DFT results

| compound | symmetry | case | theory | remark | result |
|---|---|---|---|---|---|
| CdTe | F-43m, cubic | under (001)[110] shear, all other stress components relaxed | r2SCAN | - | lowest phonon frequency (over a small supercell's wavevectors without the translations, negative if imaginary, at 31.5% shear strain) 0.51 THz |
| Ni | Fm-3m, cubic | under (111)[-1-12] shear, all other stress components relaxed | PBEsol | past the first instability in PBEsol | lowest phonon frequency (over a small supercell's wavevectors without the translations, negative if imaginary, at 17.5% shear strain) -0.43 THz; lowest phonon frequency (over a small supercell's wavevectors without the translations, negative if imaginary, at 21% shear strain) -2.00 THz |
| RuSi | Pm-3m, cubic | under uniaxial compression along [100], all other stress components relaxed | r2SCAN | past the first instability in r2SCAN | lowest phonon frequency (over a small supercell's wavevectors without the translations, negative if imaginary, at 12% compressive strain) -0.76 THz; lowest phonon frequency (over a small supercell's wavevectors without the translations, negative if imaginary, at 14% compressive strain) -3.83 THz |
| SnS2 | P-3m1 | 1T polytype, in tension along [2-1-10], other stresses relaxed | r2SCAN+rVV10 | - | lowest phonon frequency (over a small supercell's wavevectors without the translations, negative if imaginary, at 15% tensile strain) 1.25 THz |
| Fe | Im-3m, cubic | under (110)[001] shear, all other stress components relaxed | PBEsol | past the first instability in PBEsol | lowest phonon frequency (over a small supercell's wavevectors without the translations, negative if imaginary, at 24.5% shear strain) 2.27 THz |
| RuO₂ | P4₂/mnm, tetragonal | rutile-type, pulled along [110] with all other stress components at zero | r2SCAN | run without spin, though a magnetic state lies lower at the highest stress | lowest phonon frequency (over a small supercell's wavevectors without the translations, negative if imaginary, at 2.5% tensile strain) 1.63 THz |
| Si₃N₄ | P31c, trigonal | α-Si₃N₄-type, uniaxial tension along [0001], other stresses relaxed | r2SCAN | - | lowest phonon frequency (of the zone-centre optical modes, negative if imaginary, at 22.5% tensile strain) 5.44 THz |
| Ru | P6₃/mmc, hexagonal | under [2-1-13] uniaxial tensile stress | r2SCAN | past the first instability in r2SCAN | lowest phonon frequency (over a small supercell's wavevectors without the translations, negative if imaginary, at 7.5% tensile strain) -3.58 THz; lowest phonon frequency (over a small supercell's wavevectors without the translations, negative if imaginary, at 10% tensile strain) -4.63 THz |
| CoAl | Pm-3m, cubic | under (112)[-1-11] shear, all other stress components relaxed | r2SCAN | - | lowest phonon frequency (over a small supercell's wavevectors without the translations, negative if imaginary, at 21% shear strain) 3.11 THz |
| RhAl | Pm-3m | in tension along [111], other stresses relaxed | r2SCAN | - | lowest phonon frequency (over a small supercell's wavevectors without the translations, negative if imaginary, at 10% tensile strain) 3.13 THz; lowest phonon frequency (over a small supercell's wavevectors without the translations, negative if imaginary, at 15% tensile strain) 1.49 THz |
| NiGe | Pnma | MnP-type structure, axes b < a < c, in shear on (101) along [010], other stresses relaxed | r2SCAN | the structure may change to another form before the highest stress | lowest phonon frequency (of the zone-centre optical modes, negative if imaginary, at 19.9% shear strain) 2.25 THz |
| TaAl₃ | I4/mmm, tetragonal | D0_22, constant P = −2 GPa, tension ∥ [001], other stress components relaxed, stress and strain relative to the hydrostatic reference | r2SCAN | - | lowest phonon frequency (over a small supercell's wavevectors without the translations, negative if imaginary, at 12.5% tensile strain) 1.54 THz |
| SnO₂ | P4₂/mnm, tetragonal | rutile-type lattice, shear plane (010), shear direction [001], with relaxation of all other stresses | r2SCAN | - | lowest phonon frequency (over a small supercell's wavevectors without the translations, negative if imaginary, at 38.5% shear strain) 0.71 THz |